Calculations on CH₃O/Rh(100) (1.16 nm² cell) with optB88-vdW//rev-vdW-DF2 (remark: a forced packing, past saturation) yield an adlayer energy of formation normalized per adsorbate, 11.2 adsorbates per nm², reference gases CH₄, H₂O and H₂ of 1.31 eV.